Calculated properties

Crystal & Method & Remark & Result \\
\hline
(CH$_3$)$_3$CNH* + O* -> (CH$_3$)$_3$CN* + OH* on Mo (110) & harmonic transition-state theory on optB88-vdW//rev-vdW-DF2 & the same calculation in rev-vdW-DF2 missed its lab check on barriers & base-10 logarithm of the per-site forward rate constant in s⁻¹ at 200 °C and unit coverages 4.1; base-10 logarithm of the per-site forward rate constant in s⁻¹ at 300 °C and unit coverages 5.7; base-10 logarithm of the per-site forward rate constant in s⁻¹ at 400 °C and unit coverages 6.8; log10 of the reverse rate constant in s⁻¹ at 300 °C, per site at unit coverages 5.0 \\
CHCHCHC* → CCHCHC* + H* on Ru(10-11) & harmonic transition-state theory on RPBE//rev-vdW-DF2 & - & log10 of the forward rate constant in s⁻¹ at 200 °C 9.7; log10 of the forward rate constant in s⁻¹ at 300 °C 10.3; log10 of the forward rate constant in s⁻¹ at 400 °C 10.8; log10 of the reverse rate constant in s⁻¹ at 300 °C, per site at unit coverages 6.2 \\